Computed values

V_O + 2F defect close to the a-Al$_2$O$_3$/1L-MoS$_2$ interface, d$_{int}$ = 1.5 Å (in a-Al$_2$O$_3$, from interface #1) | r2SCAN+rVV10 (remark: one site in one model; not checked against measurements) | binding energy (positive if bound) relative to 2 free F atoms (charge 0 before and after) 12.91 eV
an O vacancy with added 2 F near the interface of SiO2 on the polar faces of 4H-SiC, 5.0 Å into the amorphous SiO2 from interface 1, the Si face, (0001), of 4H-SiC against SiO2 | r2SCAN meta-GGA (remark: one site in one model; not checked against measurements) | binding energy (positive if bound) relative to 2 free F atoms (charge 0 before and after) 11.69 eV | binding energy (positive if bound) relative to 2 free F atoms (Fermi level at the VBM of 4H-SiC) 11.69 eV | binding energy (positive if bound) relative to 2 free F atoms (Fermi level at mid-gap of 4H-SiC) 11.69 eV | binding energy (positive if bound) relative to 2 free F atoms (Fermi level at the CBM of 4H-SiC) 11.69 eV
oxygen vacancy with 2 incorporated fluorine atoms near the interface of amorphous HfO$_2$ on amorphous InGaZnO$_4$, d$_{int}$ = 5.7 Å (in a-HfO$_2$, from interface #1) | HSE06 hybrid DFT (remark: one site in one model; a lower structure may be missing; not checked against measurements) | binding energy (positive if bound) relative to 2 free F atoms (Fermi level at mid-gap of amorphous InGaZnO4) 5.86 eV | binding energy (positive if bound) relative to 2 free F atoms (Fermi level at the CBM of amorphous InGaZnO4) 8.48 eV
V_O–2F complex near the SiO$_2$/GaN(1-100) interface, d$_{int}$ = 0.7 Å (in a-SiO$_2$, from interface #1) | r2SCAN meta-GGA (remark: one site in one model; not checked against measurements) | binding energy (positive if bound) relative to 2 free F atoms (charge +1 before and after) 9.59 eV | binding energy (positive if bound) relative to 2 free F atoms (charge 0 before and after) 9.73 eV | binding energy (positive if bound) relative to 2 free F atoms (Fermi level at the VBM of GaN) 9.59 eV | binding energy (positive if bound) relative to 2 free F atoms (Fermi level at mid-gap of GaN) 9.73 eV | binding energy (positive if bound) relative to 2 free F atoms (Fermi level at the CBM of GaN) 9.73 eV
oxygen vacancy with 2 incorporated fluorine atoms near the interface of amorphous ZrO$_2$ on amorphous Al$_2$O$_3$, d$_{int}$ = 0.1 Å (in a-Al$_2$O$_3$, from interface #1) | HSE06 hybrid DFT (remark: one site in one model; the defect moves or rebonds away from this site; includes a wider rearrangement of the stack; its depth differs with its charge; not checked against measurements) | binding energy (positive if bound) relative to 2 free F atoms (charge +1 before and after) 7.57 eV